First-principles data

Q: What does DFT-PBEsol give for Na2H4InO4Cl in P4/nmm?
A: The theoretical bandgap energy is 3.35 eV.

Q: What does DFT-HSE06 give for tetragonal PdS?
A: The theoretical bandgap energy is 0.85 eV.
In experiments on it, the band gap is 1.6 eV (approximate, n-type).